Calculated properties

According to r²SCAN, Ba2RhPt (P-3m1) has a net magnetization of 0.0 μB/atom.

At the VASP (HSE06 on PBE+U geometries) level, the lithium–oxygen complex in a film of Ga18In18N36 of thickness 400 nm and dopant density 1×10¹⁷ cm⁻³ shows a level position in the gap, Et − E_VBM of 0.7201 eV, a log₁₀ of the Shockley-Read-Hall (SRH) carrier lifetime of -9.52 s and an open-circuit photovoltage of 1.11 V.

At the HSE level, Na2SiTeO6 (R3) shows a computed band gap of 5.3 eV.

At the r²SCAN level, the Ca5Si3 (001) surface (I4/mcm, #140) shows a work function φ of 3.9 eV.

At the r²SCAN level, the Ho2RhSi3 (11-22) surface (P63/mmc, #194) shows a work function φ of 3.7 eV.

According to r2SCAN+rVV10, Ca2PCl (R-3m, #166) has an atomic volume of 25 Å³/atom.

At the r2SCAN+rVV10 level, the CaF2-type nickel disilicide (331) surface (spin polarization neglected) shows a surface energy σ of 1.5 J/m^2.

At the r2SCANh level, BeSiAs2 (Pmc21, #26) shows an atomic volume of 19 Å³/atom.